Calculated properties

compound & case & method & remark & result \\
\hline
TiN(100) (clean surface) & reaction WOCl4 → WOCl3* + Cl*, 1.16 nm² cell, gas at 10 Pa & transition-state theory on optB88-vdW//r2SCAN+rVV10 & r2SCAN+rVV10 missed its lab check on sticking probabilities & Arrhenius activation energy referenced to the adsorbed state at 250 °C 0.69 eV; log10 of the forward rate constant from the adsorbed state (s⁻¹) at 250 °C 6.1; log10 of the rate constant of the reverse reaction in s⁻¹ at 250 °C 5.5; log₁₀ of the forward reaction rate per surface site (s⁻¹) at 250 °C, back reaction ignored 4.1 \\
Ru (0001), bare & reaction Hf(NEtMe)4 → C12H31HfN4* + H* (by C-H scission; Hf(NEtMe)4 = tetrakis(ethylmethylamido)hafnium) at a full inhibitor layer of pyridine (bound by pyridine → pyridine*; 2.5 per nm²), 1.57 nm² cell, gas at 10 Pa & transition-state theory on r2SCAN+rVV10 & not checked against measurements; the inhibitors move aside, over an unknown barrier; with estimated vibrations & Arrhenius activation energy referenced to the adsorbed state at 250 °C 0.13 eV; lg(A/s⁻¹) for the forward reaction of the adsorbed reactant, T = 250 °C 9.7; log10 of the forward rate constant from the adsorbed state (s⁻¹) at 250 °C 8.5; log10 of the rate constant of the reverse reaction in s⁻¹ at 250 °C 8.8; base-10 logarithm of the reactive sticking coefficient, 250 °C -10.1 \\
Mo (110), bare & reaction MoO2Cl2 → MoO2Cl* + Cl* at a full inhibitor layer of trimethoxy(phenyl)silane (bound by SiPh(OMe)3 → SiC9H13O3* + ½ H2; 1.3 per nm²), 1.54 nm² cell, gas at 10 Pa & transition-state theory on rev-vdW-DF2//r2SCAN+rVV10 & not checked against measurements; an unconfirmed saddle; with estimated vibrations & Arrhenius activation energy referenced to the adsorbed state at 400 °C 0.29 eV; log10 of the forward rate constant from the adsorbed state (s⁻¹) at 400 °C 11.0; log10 of the rate constant of the reverse reaction in s⁻¹ at 400 °C 8.2; log₁₀ of the forward reaction rate per surface site (s⁻¹) at 400 °C, back reaction ignored 4.2 \\
amorphous HfO$_{2}$ with 6.7×10¹⁴ OH/cm² & reaction Mo(CO)6 → Mo(CO)5* + CO, 1.19 nm² cell, gas at 10 Pa & transition-state theory on rev-vdW-DF2//r2SCAN+rVV10 & this method missed its lab check on sticking probabilities; one patch of a glass that a learned potential made & Arrhenius activation energy referenced to the adsorbed state at 250 °C 1.11 eV; log10 of the forward rate constant from the adsorbed state (s⁻¹) at 250 °C 2.1; log10 of the rate constant of the reverse reaction in s⁻¹ at 250 °C 7.9; base-10 logarithm of the reactive sticking coefficient, 250 °C -10.4 \\
amorphous SiO$_{2}$ with 4.1×10¹⁴ OH/cm² & reaction O-H* + PCl3 → O-PCl2* + HCl, 1.45 nm² cell, gas at 10 Pa & transition-state theory on r2SCAN+rVV10 & this method missed its lab check on sticking probabilities; one patch of a glass that a learned potential made; the slab has a lower form & Arrhenius activation energy referenced to the adsorbed state at 250 °C 1.41 eV; lg(A/s⁻¹) for the forward reaction of the adsorbed reactant, T = 250 °C 12.3; log10 of the forward rate constant from the adsorbed state (s⁻¹) at 250 °C -1.3; log10 of the rate constant of the reverse reaction in s⁻¹ at 250 °C -0.5; base-10 logarithm of the reactive sticking coefficient, 250 °C -12.3 \\
a-Si$_{3}$N$_{4}$ surface bearing 4.3 NH$_{2}$ groups and 4.3 NH groups per nm² & reaction NH2* + HexSH → C6H13S* + NH3 (HexSH = hexanethiol), 1.16 nm² cell, gas at 10 Pa & transition-state theory on optB88-vdW//r2SCAN+rVV10 & r2SCAN+rVV10 missed its lab check on sticking probabilities; a higher saddle may lie on the way; its edge-sharing tetrahedra may be unusually reactive; one patch of a glass that a learned potential made; the slab has a lower form & Arrhenius activation energy referenced to the adsorbed state at 250 °C 1.04 eV; log10 of the forward rate constant from the adsorbed state (s⁻¹) at 250 °C 1.5; log10 of the rate constant of the reverse reaction in s⁻¹ at 250 °C 10.7; base-10 logarithm of the reactive sticking coefficient, 250 °C -7.4 \\
Cu (111), bare & reaction CF3COOH → O2CCF3* + H*, 0.88 nm² cell, gas at 10 Pa & transition-state theory on optB88-vdW//r2SCAN+rVV10 & r2SCAN+rVV10 missed its lab check on sticking probabilities & Arrhenius activation energy referenced to the adsorbed state at 250 °C 0.37 eV; log10 of the forward rate constant from the adsorbed state (s⁻¹) at 250 °C 9.4; log10 of the rate constant of the reverse reaction in s⁻¹ at 250 °C 4.8; base-10 logarithm of the reactive sticking coefficient, 250 °C -3.7 \\
amorphous Al2O3 with 7.2 OH per nm² & reaction [C6H6N]* + Mo(PhEt)2 → [C6H6N]Mo(PhEt)* + PhEt (Mo(PhEt)2 = bis(ethylbenzene)molybdenum) at a full inhibitor layer of aniline (bound by aniline + OH* → C6H6N* + H2O; 4.5 per nm²), less one molecule per cell,, 1.11 nm² cell, gas at 10 Pa & transition-state theory on optB88-vdW//r2SCAN+rVV10 & not checked against measurements; from a constrained structure, not a true saddle; one patch of a glass that a learned potential made; the constraint may raise the top; the slab has a lower form; with estimated vibrations & Arrhenius activation energy referenced to the adsorbed state at 250 °C 3.73 eV; log10 of the forward rate constant from the adsorbed state (s⁻¹) at 250 °C -23.7; base-10 logarithm of the reactive sticking coefficient, 250 °C -32.0 \\